| Compound | Space group | Case | Method | Remark | Result |
|---|---|---|---|---|---|
| Mg₆RuS₆O₂ | I4/mmm | - | rVV10 | - | magnetic moment per atom 0.1 μB per atom |
| kiddcreekite Cu₆SnWS₈ | - | - | r2SCAN | - | theoretical direct band gap 0.808 eV |
| CaZrN₂O₈ | P3̄ | - | AK13 | - | average high-frequency dielectric constant 3.519; directionally averaged long-wavelength refractive index 1.876; refractive index difference ne − no 0.004 |
| ordered LaAu₂ZnAl₀.₅Ga₀.₅ | C222 | [100], [010] shear strain component = +5.4% | PBEsol | doubtful: the k-mesh, or the interpolation on it, may be too coarse | electronic density of states near the Fermi level (within about 0.2 eV) 0.636 states/eV per atom |